Q: What does r2SCAN give for orthorhombic Na$_2$PdSe$_2$ (Cmc2$_1$)?
A: The n(Pd 4d) per atom summed over filled states is 9.0, the Pd 4d-band center vs. VBM (occupied states) is -2.45 eV, the n(Se 4p) per atom summed over filled states is 4.8 and the Se 4p-band center vs. VBM (occupied states) is -2.36 eV.

Task: estimate the r2SCAN result for Ce2Pt2Cd (P4/mbm).
Answer: n(Cd 4d) per atom summed over filled states 9.9 and Cd 4d-band center vs. E$_F$ (occupied states) -8.89 eV

Q: What does r2SCAN+U+rVV10 give for monoclinic FeSn$_2$(BO$_3$)$_2$ (C2/m)?
A: The n(Fe 3d) per atom summed over filled states is 6.2, the Fe 3d-band center vs. VBM (occupied states) is -3.17 eV, the n(Sn 5s) per atom summed over filled states is 1.6, the Sn 5s-band center vs. VBM (occupied states) is -4.94 eV, the n(Sn 5p) per atom summed over filled states is 1.2 and the Sn 5p-band center vs. VBM (occupied states) is -3.95 eV.

Q: What does r2SCAN give for tetragonal LaIrPF (P4/nmm)?
A: The n(P 3p) per atom summed over filled states is 3.4, the P 3p-band center vs. E$_F$ (occupied states) is -5.13 eV, the n(F 2p) per atom summed over filled states is 5.5 and the F 2p-band center vs. E$_F$ (occupied states) is -7.42 eV.

Task: estimate the r2SCAN result for tetragonal MnNi$_2$Pd$_9$ (P4/mmm).
Answer: n(Mn 3d) per atom summed over filled states 5.4, Mn 3d-band center vs. E$_F$ (occupied states) -2.85 eV, n(Ni 3d) per atom summed over filled states 8.7, Ni 3d-band center vs. E$_F$ (occupied states) -1.92 eV, n(Pd 4d) per atom summed over filled states 9.3 and Pd 4d-band center vs. E$_F$ (occupied states) -2.84 eV

Task: estimate the r2SCAN result for Y5Fe2 (C2/c).
Answer: n(Y 4d) per atom summed over filled states 2.1, Y 4d-band center vs. E$_F$ (occupied states) -1.28 eV, n(Fe 3d) per atom summed over filled states 6.8 and Fe 3d-band center vs. E$_F$ (occupied states) -2.13 eV

Task: estimate the r2SCAN result for orthorhombic Pd$_3$Au$_2$Zn (Cmmm).
Answer: n(Pd 4d) per atom summed over filled states 9.5, Pd 4d-band center vs. E$_F$ (occupied states) -2.46 eV, n(Au 5d) per atom summed over filled states 9.7, Au 5d-band center vs. E$_F$ (occupied states) -3.98 eV, n(Zn 3d) per atom summed over filled states 10 and Zn 3d-band center vs. E$_F$ (occupied states) -7.08 eV

Q: What does r2SCAN give for TiMo (Imma)?
A: The n(Ti 3d) per atom summed over filled states is 2.8, the Ti 3d-band center vs. E$_F$ (occupied states) is -1.41 eV, the n(Mo 4d) per atom summed over filled states is 5.4 and the Mo 4d-band center vs. E$_F$ (occupied states) is -1.94 eV.